DFT results

compound & space group & case & functional & theoretical band-gap energy [eV] \\
\hline
Li$_{2}$ZrF$_{6}$ (lithium hexafluorozirconate) & #162 & (10$\bar{1}$1) surface plane, 12.6 Å slab & r2SCAN+SOC & 7.15 \\